First-principles data

According to DFT-r2SCAN, wurtzite AlN with Zn on 12.5% of the cation sites and Ti on 12.5% of the cation sites (stress-free, one quasi-random Al36Zn6Ti6N48 cell, single domain) (remark: the same calculation in r2SCAN+rVV10 missed its lab check) has a piezoelectric constant d33 of 7.8 pm/V, a piezoelectric constant d31 of -3.0 pm/V, a piezoelectric constant d15 of -2.3 pm/V and a piezoelectric constant d33,f of a clamped film (along c) of 5.49 pm/V.
At the r2SCAN+rVV10 level, polar Pca2₁ Hf₀.₅Zr₀.₅O₂ with cation-site fractions of 6.25% Sc and 6.25% Ta (at zero stress, single quasirandom Hf₁₄Zr₁₄Sc₂Ta₂O₆₄ supercell without domain walls, tensor axes: 1 long axis, 3 along P (P = 0 in fluorite)) (remark: not checked against measurements) shows a piezoelectric constant d33 of -2.3 pm/V, a piezoelectric constant d31 of -3.0 pm/V, a piezoelectric constant d32 of -2.3 pm/V, a piezoelectric constant d15 of -3.0 pm/V, a piezoelectric constant d24 of 7.4 pm/V and a piezoelectric constant d33,f of a clamped film (along c) of -3.87 pm/V.
At the DFT-r2SCAN level, wurtzite AlN containing 8.33 at.% indium relative to total cations (zero stress, single Al₄₄In₄N₄₈ SQS, monodomain state) (remark: the same calculation in r2SCAN+rVV10 missed its lab check) shows a piezoelectric constant d33 of 4.9 pm/V, a piezoelectric constant d31 of -2.1 pm/V, a piezoelectric constant d15 of -2.8 pm/V and a piezoelectric constant d33,f of a clamped film (along c) of 3.75 pm/V.
According to DFT-r2SCAN, wurtzite GaN with Zn on 4.17% of the cation sites and Sn on 4.17% of the cation sites (stress-free, one quasi-random Ga44Zn2Sn2N48 cell, single domain) (remark: the same calculation in r2SCAN+rVV10 missed its lab check) has a piezoelectric constant d33 of 2.7 pm/V, a piezoelectric constant d31 of -1.4 pm/V, a piezoelectric constant d15 of -3.2 pm/V and a piezoelectric constant d33,f of a clamped film (along c) of 2.00 pm/V.
According to DFT-PBEsol, polar Pca2₁ HfO₂ with cation-site fractions of 12.5% Sc and 12.5% Ta (at zero stress, single quasirandom Hf₂₄Sc₄Ta₄O₆₄ supercell without domain walls, tensor axes: 1 long axis, 3 along P (P = 0 in fluorite)) (remark: not checked against measurements) has a piezoelectric constant d33 of -1.8 pm/V, a piezoelectric constant d31 of -3.7 pm/V, a piezoelectric constant d32 of -1.9 pm/V, a piezoelectric constant d15 of -3.5 pm/V, a piezoelectric constant d24 of 7.7 pm/V and a piezoelectric constant d33,f of a clamped film (along c) of -3.51 pm/V.
According to DFT-HSE06, polar orthorhombic (Pca21) HfO2 with Sc on 6.25% of the cation sites and compensating vacancies on 1.56% of the O sites (stress-free, one quasi-random Hf30Sc2O63 cell, single domain, axis 1 the long one and 3 along the polarization as counted from fluorite) (remark: not checked against measurements) has a piezoelectric constant d33 of -1.4 pm/V, a piezoelectric constant d31 of -3.5 pm/V, a piezoelectric constant d32 of -1.5 pm/V, a piezoelectric constant d15 of -3.2 pm/V, a piezoelectric constant d24 of 5.6 pm/V and a piezoelectric constant d33,f of a clamped film (along c) of -2.80 pm/V.
According to DFT (LDA), wurtzite Ga₀.₇₅Sc₀.₂₅N containing 12.5 at.% lutetium relative to total cations (zero stress, single Ga₃₀Sc₁₂Lu₆N₄₈ SQS, monodomain state) (remark: the same calculation in r2SCAN+rVV10 missed its lab check) has a piezoelectric constant d33 of 24.5 pm/V, a piezoelectric constant d31 of -9.1 pm/V, a piezoelectric constant d15 of -3.2 pm/V and a piezoelectric constant d33,f of a clamped film (along c) of 12.26 pm/V.
At the r2SCAN+rVV10 level, Ca and Hf co-doped wurtzite AlN (16.7% and 16.7% of cation sites, respectively) (zero stress, single Al₃₂Ca₈Hf₈N₄₈ SQS, monodomain state) (remark: this method missed its lab check) shows a piezoelectric constant d33 of 13.7 pm/V, a piezoelectric constant d31 of -5.7 pm/V, a piezoelectric constant d15 of -3.9 pm/V and a piezoelectric constant d33,f of a clamped film (along c) of 7.77 pm/V.
According to DFT-r2SCAN, polar o-Hf₀.₅Zr₀.₅O₂ with 6.25% of the cations replaced by La and 1.56% of the O sites left vacant as compensation (at zero stress, single quasirandom Hf₁₅Zr₁₅La₂O₆₃ supercell without domain walls, tensor axes: 1 long axis, 3 along P (P = 0 in fluorite)) (remark: not checked against measurements) has a piezoelectric constant d33 of -1.9 pm/V, a piezoelectric constant d31 of -3.9 pm/V, a piezoelectric constant d32 of -2.8 pm/V, a piezoelectric constant d15 of -5.1 pm/V, a piezoelectric constant d24 of 7.1 pm/V and a piezoelectric constant d33,f of a clamped film (along c) of -3.90 pm/V.
According to DFT-HSE06, wurtzite AlN containing 41.7 at.% gadolinium relative to total cations (zero stress, single Al₂₈Gd₂₀N₄₈ SQS, monodomain state) (remark: the same calculation in r2SCAN+rVV10 missed its lab check) has a piezoelectric constant d33 of 20.9 pm/V, a piezoelectric constant d31 of -9.3 pm/V, a piezoelectric constant d15 of -6.2 pm/V and a piezoelectric constant d33,f of a clamped film (along c) of 10.12 pm/V.
At the DFT-HSE06 level, wurtzite AlN containing 16.7 at.% iron relative to total cations (zero stress, single Al₄₀Fe₈N₄₈ SQS, monodomain state) (remark: the same calculation in r2SCAN+rVV10 missed its lab check; an electronic state is unsure) shows a piezoelectric constant d33 of 5.5 pm/V, a piezoelectric constant d31 of -2.3 pm/V, a piezoelectric constant d15 of -2.4 pm/V and a piezoelectric constant d33,f of a clamped film (along c) of 4.00 pm/V.
According to DFT-HSE06, wurtzite GaN with Yb on 4.17% of the cation sites (stress-free, one quasi-random Ga46Yb2N48 cell, single domain) (remark: the same calculation in r2SCAN+rVV10 missed its lab check) has a piezoelectric constant d33 of 3.2 pm/V, a piezoelectric constant d31 of -1.6 pm/V, a piezoelectric constant d15 of -3.2 pm/V and a piezoelectric constant d33,f of a clamped film (along c) of 2.36 pm/V.